Computed values

Compound; Symmetry; Functional; Rigidity modulus [GPa]; E [GPa]
Ga2Zr9C6; P-31m, trigonal; r²SCAN; 92; 223
Hf4Ge2N3; P-3m1, trigonal; r²SCAN; 111; 277
Sr2Li2IF5; P4/nmm, tetragonal; r²SCAN; 19; 46
BeSiN2; Pna21; r²SCAN; 174; 417
BiF5; Pnma; r2SCAN+rVV10; 15; 35
MnPbO4; Pbcn, orthorhombic; r2SCAN+U; 82; 212
Pa2Pb2O7; Fd-3m, cubic; r2SCAN+rVV10; 49; 130
UBaSiO6; P4_2/m, tetragonal; r²SCAN; 24; 65